Calculated properties

Compound; Case; Method; Remark; Result
N vacancy with 2 H atoms added near the interface between Al2SiO5 and GaN(0001); 1.5 Å deep in GaN, interface 1, Ga-face (0001) GaN/Al2SiO5; HSE06; "one site in one model; the defect moves or rebonds away from this site; its depth differs with its charge; not checked against measurements"; energy required to remove 2 H as free atoms, with the charge staying at +1 4.43 eV
oxygen vacancy with 2 incorporated hydrogen atoms near the interface of amorphous Al2O3 on amorphous SiO2; 5.2 Å from interface 1 on the amorphous Al2O3 side; HISS; "one site in one model; a nearby site is lower; a lower state of another sort isn't counted; includes a wider rearrangement of the stack; a lower structure may be missing; not checked against measurements"; "energy required to remove 2 H as free atoms, with the charge staying at +2 5.97 eV; total energy gain from adding 2 free H atoms, with the Fermi level in the middle of the gap of amorphous Al2O3 5.97 eV"